DFT results

pair of neutral Mg and Ba atoms in vacuum, screened-to-unscreened ratio of the internuclear potential, for the lowest state found / scalar-relativistic r²SCAN (remark: not checked against measurements) / screening function χ at an internuclear separation of 3 Å: 6.23e-05 / screening function χ at an internuclear separation of 3.25 Å: -5.21e-06 / screening function χ at an internuclear separation of 3.5 Å: -2.89e-05
pair of neutral H and Br atoms in vacuum, screened-to-unscreened ratio of the internuclear potential, for the lowest state found / scalar-relativistic r²SCAN (remark: not checked against measurements) / screening function χ at an internuclear separation of 0.6 Å: 0.0567 / screening function χ at an internuclear separation of 0.7 Å: 0.0364 / screening function χ at an internuclear separation of 0.8 Å: 0.0211 / screening function χ at an internuclear separation of 0.9 Å: 0.00988 / screening function χ at an internuclear separation of 1 Å: 0.00187 / screening function χ at an internuclear separation of 1.1 Å: -0.00370
pair of neutral O and In atoms in vacuum, screened-to-unscreened ratio of the internuclear potential, for the lowest state found / scalar-relativistic r²SCAN (remark: not checked against measurements) / screening function χ at an internuclear separation of 1.8 Å: -0.00116
pair of neutral Mg and Y atoms in vacuum, screened-to-unscreened ratio of the internuclear potential, for the lowest state found / scalar-relativistic r²SCAN (remark: not checked against measurements) / screening function χ at an internuclear separation of 0.2 Å: 0.263 / screening function χ at an internuclear separation of 0.25 Å: 0.204 / screening function χ at an internuclear separation of 0.3 Å: 0.160 / screening function χ at an internuclear separation of 0.35 Å: 0.128 / screening function χ at an internuclear separation of 0.4 Å: 0.104 / screening function χ at an internuclear separation of 0.45 Å: 0.0866
pair of neutral B and Nb atoms in vacuum, screened-to-unscreened ratio of the internuclear potential, for the lowest state found / scalar-relativistic r²SCAN (remark: not checked against measurements) / screening function χ at an internuclear separation of 0.125 Å: 0.404 / screening function χ at an internuclear separation of 0.15 Å: 0.350 / screening function χ at an internuclear separation of 0.2 Å: 0.273 / screening function χ at an internuclear separation of 0.25 Å: 0.221 / screening function χ at an internuclear separation of 0.3 Å: 0.180 / screening function χ at an internuclear separation of 0.35 Å: 0.144
pair of neutral Al and Xe atoms in vacuum, screened-to-unscreened ratio of the internuclear potential, for the lowest state found / scalar-relativistic r²SCAN (remark: not checked against measurements) / screening function χ at an internuclear separation of 2 Å: 0.000938 / screening function χ at an internuclear separation of 2.2 Å: 0.000529 / screening function χ at an internuclear separation of 2.4 Å: 0.000294 / screening function χ at an internuclear separation of 2.6 Å: 0.000159 / screening function χ at an internuclear separation of 2.8 Å: 8.04e-05 / screening function χ at an internuclear separation of 3 Å: 3.56e-05
pair of neutral S and K atoms in vacuum, screened-to-unscreened ratio of the internuclear potential, for the lowest state found / scalar-relativistic r²SCAN (remark: not checked against measurements) / screening function χ at an internuclear separation of 0.15 Å: 0.366 / screening function χ at an internuclear separation of 0.2 Å: 0.280 / screening function χ at an internuclear separation of 0.25 Å: 0.223 / screening function χ at an internuclear separation of 0.3 Å: 0.185 / screening function χ at an internuclear separation of 0.35 Å: 0.150 / screening function χ at an internuclear separation of 0.4 Å: 0.121
pair of neutral P and Ar atoms in vacuum, screened-to-unscreened ratio of the internuclear potential, for the lowest state found / scalar-relativistic r²SCAN (remark: not checked against measurements) / screening function χ at an internuclear separation of 0.15 Å: 0.373 / screening function χ at an internuclear separation of 0.2 Å: 0.287 / screening function χ at an internuclear separation of 0.25 Å: 0.226 / screening function χ at an internuclear separation of 0.3 Å: 0.185 / screening function χ at an internuclear separation of 0.35 Å: 0.157 / screening function χ at an internuclear separation of 0.4 Å: 0.128
pair of neutral F and V atoms in vacuum, screened-to-unscreened ratio of the internuclear potential, for the lowest state found / scalar-relativistic r²SCAN (remark: not checked against measurements) / screening function χ at an internuclear separation of 0.125 Å: 0.430 / screening function χ at an internuclear separation of 0.15 Å: 0.376 / screening function χ at an internuclear separation of 0.2 Å: 0.288 / screening function χ at an internuclear separation of 0.25 Å: 0.223 / screening function χ at an internuclear separation of 0.3 Å: 0.178 / screening function χ at an internuclear separation of 0.35 Å: 0.146
pair of neutral H and Zr atoms in vacuum, screened-to-unscreened ratio of the internuclear potential, for the lowest state found / scalar-relativistic r²SCAN (remark: not checked against measurements; r2SCAN's free Zr atom has a configuration that isn't the lowest in CCSD(T)) / screening function χ at an internuclear separation of 1.5 Å: -0.00473
pair of neutral Ru and Pt atoms in vacuum, screened-to-unscreened ratio of the internuclear potential, for the lowest state found / scalar-relativistic r²SCAN (remark: not checked against measurements; lacks spin-orbit coupling, which matters here) / screening function χ at an internuclear separation of 1.1 Å: 0.00336 / screening function χ at an internuclear separation of 1.2 Å: 0.00223 / screening function χ at an internuclear separation of 1.3 Å: 0.00147 / screening function χ at an internuclear separation of 1.4 Å: 0.000948 / screening function χ at an internuclear separation of 1.5 Å: 0.000584 / screening function χ at an internuclear separation of 1.6 Å: 0.000337
pair of neutral O and Na atoms in vacuum, screened-to-unscreened ratio of the internuclear potential, for the lowest state found / scalar-relativistic r²SCAN (remark: not checked against measurements) / screening function χ at an internuclear separation of 0.7 Å: 0.0420 / screening function χ at an internuclear separation of 0.8 Å: 0.0297 / screening function χ at an internuclear separation of 0.9 Å: 0.0219 / screening function χ at an internuclear separation of 1 Å: 0.0166 / screening function χ at an internuclear separation of 1.1 Å: 0.0122 / screening function χ at an internuclear separation of 1.2 Å: 0.00786
an isolated pair of neutral Pb and Bi atoms, lowest electronic state found, the interaction energy over the bare nuclei's repulsion / scalar-relativistic r²SCAN (remark: not checked against measurements; lacks spin-orbit coupling, which matters here) / screening function χ at an internuclear separation of 2 Å: 9.63e-05 / screening function χ at an internuclear separation of 2.2 Å: 1.25e-05 / screening function χ at an internuclear separation of 2.4 Å: -2.78e-05 / screening function χ at an internuclear separation of 2.6 Å: -4.88e-05
an isolated pair of neutral Sb and Pt atoms, lowest electronic state found, the interaction energy over the bare nuclei's repulsion / scalar-relativistic r²SCAN (remark: not checked against measurements; lacks spin-orbit coupling, which matters here) / screening function χ at an internuclear separation of 1.2 Å: 0.00278 / screening function χ at an internuclear separation of 1.3 Å: 0.00192 / screening function χ at an internuclear separation of 1.4 Å: 0.00131 / screening function χ at an internuclear separation of 1.5 Å: 0.000851 / screening function χ at an internuclear separation of 1.6 Å: 0.000529 / screening function χ at an internuclear separation of 1.8 Å: 0.000141
pair of neutral Sr and Lu atoms in vacuum, screened-to-unscreened ratio of the internuclear potential, for the lowest state found / scalar-relativistic r²SCAN (remark: not checked against measurements) / screening function χ at an internuclear separation of 0.8 Å: 0.0115 / screening function χ at an internuclear separation of 0.9 Å: 0.00802 / screening function χ at an internuclear separation of 1 Å: 0.00565 / screening function χ at an internuclear separation of 1.1 Å: 0.00403 / screening function χ at an internuclear separation of 1.2 Å: 0.00290 / screening function χ at an internuclear separation of 1.3 Å: 0.00211
pair of neutral K and Os atoms in vacuum, screened-to-unscreened ratio of the internuclear potential, for the lowest state found / scalar-relativistic r²SCAN (remark: not checked against measurements) / screening function χ at an internuclear separation of 0.3 Å: 0.120 / screening function χ at an internuclear separation of 0.35 Å: 0.0933 / screening function χ at an internuclear separation of 0.4 Å: 0.0735 / screening function χ at an internuclear separation of 0.45 Å: 0.0581 / screening function χ at an internuclear separation of 0.5 Å: 0.0465 / screening function χ at an internuclear separation of 0.6 Å: 0.0309
an isolated pair of neutral Be and Al atoms, lowest electronic state found, the interaction energy over the bare nuclei's repulsion / scalar-relativistic r²SCAN (remark: not checked against measurements) / screening function χ at an internuclear separation of 0.05 Å: 0.717 / screening function χ at an internuclear separation of 0.07 Å: 0.643 / screening function χ at an internuclear separation of 0.1 Å: 0.549 / screening function χ at an internuclear separation of 0.125 Å: 0.483 / screening function χ at an internuclear separation of 0.15 Å: 0.428 / screening function χ at an internuclear separation of 0.2 Å: 0.343
an isolated pair of neutral He and Lu atoms, lowest electronic state found, the interaction energy over the bare nuclei's repulsion / scalar-relativistic r²SCAN (remark: not checked against measurements) / screening function χ at an internuclear separation of 0.1 Å: 0.434 / screening function χ at an internuclear separation of 0.125 Å: 0.372 / screening function χ at an internuclear separation of 0.15 Å: 0.320 / screening function χ at an internuclear separation of 0.2 Å: 0.238 / screening function χ at an internuclear separation of 0.25 Å: 0.180 / screening function χ at an internuclear separation of 0.3 Å: 0.140
an isolated pair of neutral Fe and Br atoms, lowest electronic state found, the interaction energy over the bare nuclei's repulsion / scalar-relativistic r²SCAN (remark: not checked against measurements) / screening function χ at an internuclear separation of 2 Å: -0.000455
pair of neutral Rh and Cd atoms in vacuum, screened-to-unscreened ratio of the internuclear potential, for the lowest state found / scalar-relativistic r²SCAN (remark: not checked against measurements) / screening function χ at an internuclear separation of 1.4 Å: 0.00188 / screening function χ at an internuclear separation of 1.5 Å: 0.00130 / screening function χ at an internuclear separation of 1.6 Å: 0.000884 / screening function χ at an internuclear separation of 1.8 Å: 0.000377 / screening function χ at an internuclear separation of 2 Å: 0.000117 / screening function χ at an internuclear separation of 2.2 Å: -8.33e-06
an isolated pair of neutral Nb and Ir atoms, lowest electronic state found, the interaction energy over the bare nuclei's repulsion / scalar-relativistic r²SCAN (remark: not checked against measurements; lacks spin-orbit coupling, which matters here) / screening function χ at an internuclear separation of 1.1 Å: 0.00334 / screening function χ at an internuclear separation of 1.2 Å: 0.00217 / screening function χ at an internuclear separation of 1.3 Å: 0.00137 / screening function χ at an internuclear separation of 1.4 Å: 0.000807 / screening function χ at an internuclear separation of 1.5 Å: 0.000424 / screening function χ at an internuclear separation of 1.6 Å: 0.000165
pair of neutral Na and Zn atoms in vacuum, screened-to-unscreened ratio of the internuclear potential, for the lowest state found / scalar-relativistic r²SCAN (remark: not checked against measurements) / screening function χ at an internuclear separation of 1 Å: 0.0113 / screening function χ at an internuclear separation of 1.1 Å: 0.00788 / screening function χ at an internuclear separation of 1.2 Å: 0.00564 / screening function χ at an internuclear separation of 1.3 Å: 0.00417 / screening function χ at an internuclear separation of 1.4 Å: 0.00316 / screening function χ at an internuclear separation of 1.5 Å: 0.00245
an isolated pair of neutral N and Sb atoms, lowest electronic state found, the interaction energy over the bare nuclei's repulsion / scalar-relativistic r²SCAN (remark: not checked against measurements) / screening function χ at an internuclear separation of 0.15 Å: 0.339 / screening function χ at an internuclear separation of 0.2 Å: 0.263 / screening function χ at an internuclear separation of 0.25 Å: 0.204 / screening function χ at an internuclear separation of 0.3 Å: 0.160 / screening function χ at an internuclear separation of 0.35 Å: 0.130 / screening function χ at an internuclear separation of 0.4 Å: 0.107
pair of neutral Sc and Cs atoms in vacuum, screened-to-unscreened ratio of the internuclear potential, for the lowest state found / scalar-relativistic r²SCAN (remark: not checked against measurements) / screening function χ at an internuclear separation of 1.2 Å: 0.00637 / screening function χ at an internuclear separation of 1.3 Å: 0.00488 / screening function χ at an internuclear separation of 1.4 Å: 0.00373 / screening function χ at an internuclear separation of 1.5 Å: 0.00284 / screening function χ at an internuclear separation of 1.6 Å: 0.00215 / screening function χ at an internuclear separation of 1.8 Å: 0.00120
pair of neutral Ne and K atoms in vacuum, screened-to-unscreened ratio of the internuclear potential, for the lowest state found / scalar-relativistic r²SCAN (remark: not checked against measurements) / screening function χ at an internuclear separation of 1.5 Å: 0.00453 / screening function χ at an internuclear separation of 1.6 Å: 0.00324 / screening function χ at an internuclear separation of 1.8 Å: 0.00160 / screening function χ at an internuclear separation of 2 Å: 0.000774 / screening function χ at an internuclear separation of 2.2 Å: 0.000374 / screening function χ at an internuclear separation of 2.4 Å: 0.000189
an isolated pair of neutral Pd and Sn atoms, lowest electronic state found, the interaction energy over the bare nuclei's repulsion / scalar-relativistic r²SCAN (remark: not checked against measurements) / screening function χ at an internuclear separation of 1.4 Å: 0.00184 / screening function χ at an internuclear separation of 1.5 Å: 0.00121 / screening function χ at an internuclear separation of 1.6 Å: 0.000761 / screening function χ at an internuclear separation of 1.8 Å: 0.000213 / screening function χ at an internuclear separation of 2 Å: -5.05e-05 / screening function χ at an internuclear separation of 2.2 Å: -0.000165
an isolated pair of neutral Li and Al atoms, lowest electronic state found, the interaction energy over the bare nuclei's repulsion / scalar-relativistic r²SCAN (remark: not checked against measurements) / screening function χ at an internuclear separation of 1.2 Å: 0.0176 / screening function χ at an internuclear separation of 1.3 Å: 0.0141 / screening function χ at an internuclear separation of 1.4 Å: 0.0111 / screening function χ at an internuclear separation of 1.5 Å: 0.00849 / screening function χ at an internuclear separation of 1.6 Å: 0.00627 / screening function χ at an internuclear separation of 1.8 Å: 0.00283
pair of neutral C and Ca atoms in vacuum, screened-to-unscreened ratio of the internuclear potential, for the lowest state found / scalar-relativistic r²SCAN (remark: not checked against measurements) / screening function χ at an internuclear separation of 0.8 Å: 0.0306 / screening function χ at an internuclear separation of 0.9 Å: 0.0196 / screening function χ at an internuclear separation of 1 Å: 0.0126 / screening function χ at an internuclear separation of 1.1 Å: 0.00811 / screening function χ at an internuclear separation of 1.2 Å: 0.00525 / screening function χ at an internuclear separation of 1.3 Å: 0.00330
an isolated pair of neutral Tc and Hf atoms, lowest electronic state found, the interaction energy over the bare nuclei's repulsion / scalar-relativistic r²SCAN (remark: not checked against measurements; r2SCAN's free Tc atom has a configuration that isn't the lowest in CCSD(T); lacks spin-orbit coupling, which matters here) / screening function χ at an internuclear separation of 1.1 Å: 0.00301 / screening function χ at an internuclear separation of 1.2 Å: 0.00193 / screening function χ at an internuclear separation of 1.3 Å: 0.00119 / screening function χ at an internuclear separation of 1.4 Å: 0.000687 / screening function χ at an internuclear separation of 1.5 Å: 0.000350 / screening function χ at an internuclear separation of 1.6 Å: 0.000130
pair of neutral Si and Br atoms in vacuum, screened-to-unscreened ratio of the internuclear potential, for the lowest state found / scalar-relativistic r²SCAN (remark: not checked against measurements) / screening function χ at an internuclear separation of 1.1 Å: 0.00965 / screening function χ at an internuclear separation of 1.2 Å: 0.00691 / screening function χ at an internuclear separation of 1.3 Å: 0.00472 / screening function χ at an internuclear separation of 1.4 Å: 0.00302 / screening function χ at an internuclear separation of 1.5 Å: 0.00174 / screening function χ at an internuclear separation of 1.6 Å: 0.000787
an isolated pair of neutral Ge and Ag atoms, lowest electronic state found, the interaction energy over the bare nuclei's repulsion / scalar-relativistic r²SCAN (remark: not checked against measurements) / screening function χ at an internuclear separation of 2.2 Å: -0.000168
an isolated pair of neutral Sc and In atoms, lowest electronic state found, the interaction energy over the bare nuclei's repulsion / scalar-relativistic r²SCAN (remark: not checked against measurements; the basis may hold a barely bound electron too tightly) / screening function χ at an internuclear separation of 0.25 Å: 0.178